ZnMg2As2 in #156 | G0W0@HSE06 | lowest direct HSE06+G0W0 bandgap: 1.79 eV | smallest vertical gap relative to the band gap Eg, both from HSE06-based G₀W₀: 0.27 eV